Simulation summary

HISS run on N replacing O near the interface of an amorphous Al2O3 layer on amorphous In3GaZn2O8, a-Al2O3 side, 5.3 Å from interface 1, site with 4 Al nearest neighbors (remark: one site in one model; shallow levels aren't counted) finished: equilibrium charge state for EF = E_VBM of a-In3GaZn2O8 = 1 e, stable defect charge for the Fermi level at the bottom of the conduction band of amorphous In3GaZn2O8 = -1 e
rev-vdW-DF2 run on bare W(110) surface, band of the bend of CH bonded to two C and W (mixed with the C-C stretch of CH bonded to two C and W; the 4th highest in wavenumber of 7 such; 2 modes per cell) at the reacting site after the step aniline → NHPh* + H* (aniline dissociates at a bond to H), in-plane cell area of 1.1 nm² (remark: not checked against measurements; the product may have lower forms) finished: infrared intensity I⊥ (per cell, field perpendicular to the surface plane) = 0.6 km/mol
r²SCAN+rVV10 run on charge-compensated Ho-doped tetragonal HfO2 (P42/nmc) with Ho on 6.25% of cation sites and vacancies on 1.56% of O sites, 0 GPa, Hf30Ho2O63 quasirandom supercell, single configuration finished: volume/cation = 33.09 Å3
rev-vdW-DF2 run on pristine Au(111), ordered monolayer of the carboxylic acid C8H8O2 (R-COOH → RCOO* + ½ H2, R = benzyl), Γ = 4.58 molecules nm⁻², 2/cell (remark: this kind of calculation missed its lab check; without the herringbone reconstruction) finished: monolayer height, measured from the uncoated surface's highest atom to the molecules' highest atom with H omitted = 7.5 Å
ωB97M-V//r²SCAN+rVV10 run on C2H6 adsorbed on fluorinated rutile SnO2(110), with 4.7 terminal F and 4.7 bridging F per nm², coverage 0.78 per nm², intact (remark: not checked against measurements; depends on the slab's thickness) finished: adsorption energy (negative if bound) = -0.24 eV
r²SCAN+rVV10 on rescaled rev-vdW-DF2 geometries run on a layer of atomic O on the Si-terminated tetragonal MoSi2(112) surface, 9.7 O atoms/nm² (remark: the same calculation in rev-vdW-DF2 missed its lab check on pure metals; the layer reconstructs the surface, and other reconstructions may be lower; metastable, as a structure with another adatom moved lies lower) finished: average O adsorption energy referenced to gaseous H2O less H2, negative if exothermic = -1.35 eV
HSE06-D3(BJ) on r²SCAN+rVV10 geometries run on PtSSe stacked AbC BaC on a ZrS2 layer, its S side down and Se side up (S-Pt-Se), registry given bottom first, anions in caps, strained to a shared lattice constant a (remark: not checked against measurements) finished: electrostatic potential jump from the vacuum below to the vacuum above = 621.5 mV
r²SCAN with semicore states run on a-In-Ga-O (cation ratio In:Ga = 1:2), Ga atom (bonded to 4 O at 1.77 to 1.94 Å), non-defective cell, melt-quench realization 4 (remark: such values missed their lab check; a learned potential made the glass) finished: nuclear quadrupole coupling constant C_Q of ⁷¹Ga = 24.3 MHz
rev-vdW-DF2 run on hydroxylated α-Al2O3(0001) with a bridging OH density of 15.3 nm⁻², band of the C-H stretch of CH bonded to two C and Ru (5 modes per cell) at the reacting site after the step O-H* + RuCp2 → O-Ru(C5H5)* + CpH, in-plane cell area of 1.4 nm² (remark: such values missed their lab check in r2SCAN+rVV10; the product may have lower forms) finished: intensity-weighted band centre (harmonic) = 3102 1/cm
harmonic transition-state theory on optB88-vdW//rev-vdW-DF2 run on SiH2Cl2* dissociation into SiHCl2* + H* on ScSi(010) (Sc/Si termination, c < a < b setting) (remark: the same calculation in rev-vdW-DF2 missed its lab check on barriers; a much lower path may exist; it probably has a faster way to split; DFT didn't follow the whole path; a reactant or product has no intact minimum) finished: 200 °C forward rate constant, log10(k/s⁻¹) = -4.9, 300 °C forward rate constant, log10(k/s⁻¹) = -1.8, 400 °C forward rate constant, log10(k/s⁻¹) = 0.4, log10 of the reaction probability per gas-surface collision at 300 °C = 0.0
PBEsol with a finer k-mesh on r²SCAN+rVV10 geometries run on (0001)-oriented wurtzite AlN between shorted (001)-oriented chromium electrodes, 8 cation layers, mismatch taken up by straining the bcc Cr, abrupt interfaces, no domain walls (remark: the same calculation in r2SCAN+rVV10 missed its lab check; sensitive to spin; includes any change in the interface's bonding) finished: ΔφBn on switching P from pointing toward the electrode to pointing away from it = -0.01 eV
CCSD(T)//ωB97X-D3(BJ) run on gas-phase electron-impact dissociative ionization NbCl5(AsH3) + e⁻ → Cl⁺ + NbCl4(AsH3) + 2e⁻ (remark: not checked against measurements) finished: 0 K thermochemical limit for the reaction = 15.82 eV
PBEsol run on Al diffusion along the Σ19 (331)[1-10] symmetric tilt grain boundary in fcc Cu (remark: the same calculation in r2SCAN missed its lab check) finished: [1-10] diffusion activation energy, migration plus any defect formation = 1.32 eV, [11-6] diffusion activation energy, migration plus any defect formation = 1.35 eV, activation energy in the easiest direction minus the bulk value = -0.66 eV, effective boundary activation energy with segregation, Qgb + E_seg, minus the bulk activation energy (lowest-Q direction) = -0.80 eV
PBEsol run on Mo at the Cu/β-Si3N4 coincidence phase boundary, (111) plane of Cu against (0001) plane of β-Si3N4, area per solute 0.50 nm², supercell with 9:1 surface cells, rotation angle 0°, in-plane strains in Si3N4 of -0.3% and -0.3% (remark: the same calculation in r2SCAN missed its lab check; an idealized interface, with no sites tried inside the Si3N4; the fracture surfaces are metastable; the conductor would break within itself first; holds only for this coverage, as the guest rebuilds the face; includes a transfer of charge that parted faces wouldn't have) finished: Rice-Wang change in work of separation per solute atom, solute on the Si3N4 fracture surface (negative if embrittling) = -0.66 eV
LAK on r²SCAN geometries run on a-Ga-Zn-O (cation ratio Ga:Zn = 1:1), O atom (bonded to 1 Ga and 2 Zn; 3.34 Å from the defect) at an O vacancy holding one H (charge -1; as H on metal; the missing O was bonded to 2 Ga and 1 Zn; nearest metals Ga at 1.2 Å, Ga at 1.7 Å, Zn at 2.7 Å, Ga at 3.5 Å and Zn at 3.6 Å) (remark: such values missed their lab check; a learned potential made the glass; metals trap two of the electrons) finished: ¹⁷O quadrupolar coupling constant C_Q = 4.30 MHz
LC-ωPBE-D3(BJ)/SMD//B3LYP-D4 with no outer waters run on the aqueous conversion of [Sn(C3H2O4)2(H2O)2] (octahedral, singlet, ligand bound by 4 carboxyl O) to [Sn(C3H2O4)(C3H3O4)(OH)(H2O)2] (octahedral, singlet, ligand bound by 3 carboxyl O, protonated at carboxyl O), balanced by liquid water; ligand, in any protonation state: malonate (remark: not checked against measurements) finished: change in standard Gibbs free energy at 25 °C = 15.4 kJ mol⁻¹
r²SCAN run on Al3InP4 (P-43m, No. 215), interstitial Ru (Ru_i), ordered alloy finished: net atomic charge of Ru from Bader analysis, defect charge state +2 = -0.11 e, net atomic charge of Ru from Bader analysis, defect charge state +1 = -0.29 e, net atomic charge of Ru from Bader analysis, defect charge state 0 = -0.46 e, net atomic charge of Ru from Bader analysis, defect charge state -1 = -0.61 e, net atomic charge of Ru from Bader analysis, defect charge state -2 = -0.85 e
HSE06 run on bixbyite In2O3 (Ia-3), F on O's site next to a vacancy of In, on the In site with 6 O neighbours at a mean 2.19 Å, net spin 1 μB at charge -1 and 0 μB at charge -2 (remark: one charge is never the lowest (negative U); the host also self-traps holes; such energies were too low in their lab check) finished: classical (Franck-Condon) emission energy for radiative hole capture at charge -2 = 0.67 eV
PBEsol run on amorphous InGaZnO4 surface with 6.9 OH groups per nm², band of the W-O stretch of OH bonded to Ga and W (mixed with the bend of OH bonded to Ga and In; one mode per cell) at the reacting site before the step O-H* + O-WF5* → (O)2WF4* + HF (earlier: WF6 binds at O-H and loses F as HF), in-plane cell area of 1.2 nm² (remark: not checked against measurements; one small patch, and a learned potential made the glass) finished: infrared intensity I⊥ (per cell, field perpendicular to the surface plane) = 7.2 km/mol
transition-state theory with Eckart tunneling on PBE0-D3(BJ)//ωB97X-D3(BJ) run on gas-phase reaction In(CH3)2I + HI → In(CH3)I2 + CH4 (remark: the same calculation in ωB97M-V missed its lab check on rates) finished: log10 k_HPL at 100 °C (k in cm³/molecule/s) = -16.2, log10 k_HPL at 200 °C (k in cm³/molecule/s) = -15.6, log10 k_HPL at 300 °C (k in cm³/molecule/s) = -15.2, log10 k_HPL at 400 °C (k in cm³/molecule/s) = -14.9
G0W0@ωB97X-D3(BJ)//ωB97X-D3(BJ) run on gaseous Si2Me6, name: hexamethyldisilane (remark: not checked against measurements) finished: binding energy of occupied level 9, counted from the highest, with levels of like energy grouped = 21.9 eV, binding energy of occupied level 10, counted from the highest, with levels of like energy grouped = 22.8 eV
PBEsol on HSE06 geometries run on beta-silicon nitride, Pd substituting for Si (PdSi), charge -2, spin 1, about Cs symmetry, nucleus: N with 3 Si at 1.74 to 1.76 Å, 3.0 Å from the atom with the most spin finished: a_iso(¹⁴N) = 2.44 MHz, ¹⁴N dipolar HFCC A_dip (A∥ = A_iso + 2A_dip) = 0.97 MHz, CQ(¹⁴N) = -2.13 MHz, Voronoi atomic spin population ρ = 0.040 electrons
RPBE//rev-vdW-DF2 run on dissociation of adsorbed N2H4 into 2 adsorbed NH2 on Ru(10-15) at an acac precoverage of 1.8 nm⁻², 1.69 nm² cell, acac: acetylacetonate (remark: not checked against measurements) finished: ΔE_rxn (species adsorbed separately) = -1.78 eV
PBEsol on HSE06 geometries run on zinc-blende GaP (F-43m), Cd on Ga's site next to interstitial H, charge -1, spin 1/2, about C3v symmetry, nucleus: P with 3 Ga at 2.32 to 2.33 Å and 1 Cd at 2.50 Å, 5.6 Å from the atom with the most spin, mean of 3 alike (remark: this charge is never the stable one) finished: Voronoi atomic spin population ρ = 0.021 electrons